Calculations on P on Se's site beside P on Se's site in the same plane in free-standing monolayer 2H-WSe₂ with HSE06 (remark: not checked against measurements) yield a binding energy E_b (neutral pair from neutral constituents, positive if bound) of 0.07 eV.
Calculations on an unsupported 0.64-nm-thick nanosheet with (110) faces, made of HfN in Fm3̄m (4-atomic-layer film with current flowing along [001] at 300 K) with RPBE on rescaled r2SCAN geometries (remark: not checked against measurements; functionals differ widely on its moments; another spin state competes) yield a Sharvin conductance per unit width of 6.01 G₀/nm, a ballistic conductance per unit cross-sectional area of 0.723 ×10¹⁵ S/m², a Sharvin conductance per unit area relative to the bulk value of 0.693, an electrical conductivity normalized to the bulk value for the same constant relaxation time of 0.398 and a G↑/(G↑ + G↓) in the ballistic limit (↑ = majority spin) of 49 %.
With ωB97M-V/SMD//B3LYP-D4, we obtain for the aqueous oxidation of the Ge-Si bond of Ge(SiH3)(OH)2-SiH3 (a cluster model of SiGe) by HO2⁻ (2 further explicit waters, etchant at 1 mol/L, multistep oxidation) (remark: this method missed its lab check) a ΔE‡_el (separated reactants → TS1, Si-O bond formation) of -45.9 kJ/mol, an electronic energy of the first intermediate relative to the separated reactants (with the bond whole) of -66.9 kJ/mol, an electronic energy change from the isolated reactants to transition state 2 (Ge-Si bond dissociation) of -48.2 kJ/mol, an electronic energy of the second intermediate relative to the separated reactants (with the bond broken and nothing in its place) of -85.1 kJ/mol and an electronic energy of the third transition state relative to the separated reactants (Ge-O forms and O-O breaks) of -38.5 kJ/mol.
With TASK, we obtain for a regular As–As bond with 2 extra F near the interface of As-terminated In₀.₅Ga₀.₅As(001) capped by Al₂O₃ (1.2 Å inside the In₀.₅Ga₀.₅As from interface 1, where its top As-terminated (001) surface meets Al₂O₃) (remark: one site in one model; the passivant doesn't stay bonded at the defect; the defect moves or rebonds away from this site; includes a wider rearrangement of the stack; the same calculation in HSE06 missed its lab check) a (0/-2) charge transition level above the VBM of In₀.₅Ga₀.₅As of 0.40 eV.
With r2SCAN+rVV10, we obtain for the band of the symmetric C-H stretch of CH3 bonded to Si (3 modes per cell) at the reacting site after the step O-H* + SiMe3(NMe2) → O-SiMe3* + HNMe2 on AlN(101̄0) with 1 ML OH atop surface Al and 1 ML H atop surface N (one per site) (computational cell 0.9 nm² in area) (remark: not checked against measurements; the product may have lower forms) an out-of-plane IR intensity per cell of 1.4 km/mol.
Calculations on a Zn atom (neighbours O at 1.85, 1.86 and 1.89 Å; nearest metal Ga at 2.99 Å; 2.54 Å from the defect) at an O vacancy (charge +2; the missing O was bonded to 2 In, 1 Ga and 1 Zn; nearest metals In at 2.3 Å, In at 2.5 Å, Ga at 2.5 Å, Zn at 2.5 Å and In at 3.3 Å) in amorphous 1:2:1 indium-gallium-zinc oxide with HSE06 on r2SCAN geometries (remark: such values missed their lab check; a learned potential made the glass) yield a ⁶⁷Zn quadrupolar coupling constant C_Q of 60.9 MHz and an asymmetry η_Q of the quadrupole coupling tensor of 0.24.
With a mean-field microkinetic model on rev-vdW-DF2 (worse than guessing on published processes), we obtain for thermal Mo ALD on Mo(111) from cyclopentadienylmolybdenum dicarbonyl nitrosyl followed by H₂O (doses: 10 Pa for 2 s then 100 Pa for 10 s, with 5 s purges) (remark: this model missed its lab check; the precursor already loosens a ligand as it lands; the model has no sink for the precursor's carbon, so any that stays limits growth; saturation is unsure, as dense layers rebuild the surface; self-limited growth) a net growth per cycle (GPC) of Mo at 400 °C of 5.5 atoms/nm².
With B3LYP-D4/C-PCM, we obtain for the intermediate in the aqueous oxidation of the Ge-Ge bond of GeH(GeH3)(OH)-GeH3 (a cluster model of germanium) by peracetic acid with HF (3 further explicit waters, etchant at 1 mol/L, its parts already together, multistep oxidation; at this point: adduct) a r(Ge–Ge_leaving) of 2.441 Å.